First-principles data

When monoclinic CrBiCl$_6$ [C2] (fixed BiCrBr$_6$ cell) is calculated with HSE, the theoretical VBM–CBM gap is 3.36 eV. When ZrScGa4 [P6/mmm] is calculated with HSE12, the theoretical VBM–CBM gap is 0.00 eV. When cubic GaAlHf$_6$N [F$\bar{4}$3m] is calculated with HSE, the theoretical VBM–CBM gap is 0.00 eV. We ran r²SCAN on tetragonal RuCoCaSiGe [P4mm] and found that its theoretical VBM–CBM gap is 0.00 eV. We ran HSE on Ba6SnO8 [Fm-3m] (-3% biaxial strain in the (001) plane) and found that its theoretical VBM–CBM gap is 2.81 eV. When monoclinic Si$_2$GeO$_6$ [C2] is calculated with HSEsol, the theoretical VBM–CBM gap is 6.62 eV. When monoclinic Ge$_2$Bi$_2$Te$_5$ [Cm] is calculated with r²SCAN, the theoretical VBM–CBM gap is 0.26 eV. We ran GW (G0W0@PBE) on HfSnSe4 [P-3m1] (+2% biaxial strain in the (0001) plane) and found that its theoretical VBM–CBM gap is 1.02 eV. We ran HSE on fergusonite NbLuO$_4$ [C2/c] ((001) in-plane biaxial strain of +3%) and found that its theoretical VBM–CBM gap is 5.50 eV. We ran HSE06@PBE on YAuO2 [P63/mmc] (+0.5% biaxial strain in the (0001) plane) and found that its theoretical VBM–CBM gap is 3.42 eV. We ran DD-r²SCANH on orthorhombic Sc$_2$AsSbO$_8$ [Cmmm] and found that its theoretical VBM–CBM gap is 3.78 eV. When unstrained In (I4/mmm) is measured, the band gap is 0 eV (a metal, no gap). We ran r²SCAN on face-centered tetragonal In (+3% uniaxial strain parallel to [001]) and found that its theoretical VBM–CBM gap is 0.00 eV.